DFT results

NaMo2O4 [I41/amd]
functional: DFT-PBE
net moment: 0.00 μB/atom